Carbon on the oxygen site in baddeleyite-type HfO2 (O site surrounded by 4 Hf atoms averaging 2.20 Å away, m_tot(q = 0) = 0 μB, m_tot(q = -1) = 1 μB) was studied in HISS (remark: one charge is never the lowest (negative U); a lower electronic state was found; the carrier changes its orbital on the way; one vibration describes it poorly; from an extrapolated curve; such barriers missed their lab check, and real ones can be far lower), where its classical capture barrier from the configuration-coordinate curves (electron capture at charge 0) equals 0.03 eV and its Marcus capture barrier (electron capture at charge 0) equals 0.01 eV.
Interstitial vanadium (V, which isn't a vacancy) in zinc-blende SiGe [F-43m] (an ordered alloy, net spin 2 μB at charge +1 and 1 μB at charge 0, in a metastable form at charge +1) was studied in DFT-HSE06 (remark: a lower electronic state was found; the spin is unsure; the carrier changes its orbital on the way; from an extrapolated curve; such barriers missed their lab check, and real ones can be far lower), where its classical capture barrier from the configuration-coordinate curves (electron capture at charge +1) equals 0.01 eV and its classical capture barrier from the configuration-coordinate curves (hole capture at charge 0) equals 2.22 eV.
Within DFT-r2SCAN, a gallium vacancy complexed with the hydrogen interstitial in InGaZnO4 [#10] (cation-ordered structure, total magnetic moment 1 μB for q = +1 and 0 μB for q = 0) (remark: one charge is never the lowest (negative U); the spin is unsure; from an extrapolated curve; such barriers missed their lab check, and real ones can be far lower) is found to have a classical capture barrier from the configuration-coordinate curves (electron capture at charge +1) of 0.00 eV, a Marcus capture barrier (electron capture at charge +1) of 0.04 eV, a classical capture barrier from the configuration-coordinate curves (hole capture at charge 0) of 0.02 eV and a Marcus capture barrier (hole capture at charge 0) of 0.06 eV.
The rhodium interstitial in wurtzite GaN [#186] (net magnetization 1 μB (q = 0), 0 μB (q = -1), metastable geometry for q = 0) was studied in DFT-r2SCAN (remark: from an extrapolated curve; such barriers missed their lab check, and real ones can be far lower), where its classical capture barrier from the configuration-coordinate curves (hole capture at charge -1) equals 1.07 eV.
Re on Si's site in β-Si3N4 [P63/m] (net spin 1 μB at charge 0 and 0 μB at charge -1) was studied in DFT-r2SCAN (remark: such barriers missed their lab check, and real ones can be far lower), where its classical capture barrier from the configuration-coordinate curves (electron capture at charge 0) equals 0.82 eV, its Marcus capture barrier (electron capture at charge 0) equals 0.78 eV and its Marcus capture barrier (hole capture at charge -1) equals 2.04 eV.
Substitutional carbon complexed with substitutional zinc in diamond cubic Si [#227] (total magnetic moment 2 μB for q = 0 and 1 μB for q = -1) was studied in DFT-r2SCAN (remark: the spin is unsure; depends on the cell's size; from an extrapolated curve; such barriers missed their lab check, and real ones can be far lower), where its classical capture barrier from the configuration-coordinate curves (electron capture at charge 0) equals 1.20 eV, its Marcus capture barrier (electron capture at charge 0) equals 1.05 eV, its classical capture barrier from the configuration-coordinate curves (hole capture at charge -1) equals 0.08 eV and its Marcus capture barrier (hole capture at charge -1) equals 0.04 eV.
Within HISS, scandium on the silicon site in alpha-quartz SiO2 (net magnetization 2 μB (q = +1), 1 μB (q = 0), metastable geometry for q = +1) (remark: the same atoms are lower as another defect; the carrier changes its orbital on the way; from an extrapolated curve; such barriers missed their lab check, and real ones can be far lower) is found to have a classical capture barrier from the configuration-coordinate curves (hole capture at charge 0) of 0.04 eV.
Interstitial Ag in 4H-SiC [P63mc] (net spin 1 μB at charge +2 and 0 μB at charge +1, in a metastable form at charge +1) was studied in HISS (remark: from an extrapolated curve; such barriers missed their lab check, and real ones can be far lower), where its classical capture barrier from the configuration-coordinate curves (hole capture at charge +1) equals 0.19 eV.